Computed values

compound & symmetry & system & theory & result \\
\hline
GaSb$_2$Te(310) surface & P4/mmm & - & r²SCAN+rVV10 & γ$_{surf}$ 0.46 J/m^2 \\
Sr$_5$Ga$_6$O$_{14}$(110) surface & Cmc2$_1$ & - & DFT-r2SCAN & γ$_{surf}$ 1.01 J/m^2 \\
PrRuSnH$_2$ & P6$_3$/mmc & neutral V$_{\mathrm{Pr}}$ defect, praseodymium-rich environment & DFT-r2SCAN & defect formation energy 4.00 eV \\
Bi2O2Te & I4/mmm & - & DFT-r2SCAN & calculated density 9.43 g cm⁻³; formation energy ΔE$_{cp}$ relative to the most competing phases -7 meV/atom; cohesive energy 3.46 eV/atom \\
Hf$_3$Zr$_6$O(041) surface & Cmc2$_1$ & - & DFT-r2SCAN & γ$_{surf}$ 1.94 J/m^2 \\
HfTi3O8 & P-1 & - & DFT-HSE06 & calculated min. direct gap 4.07 eV \\
Nb3B2 & P4/mbm & - & r²SCAN+rVV10 & volume per atom 12.6 Å³ per atom \\
CaIn$_2$GeN$_4$ & I$\bar{4}$2m & - & DFT-r2SCAN & E$_{form}$ -0.41 eV/atom \\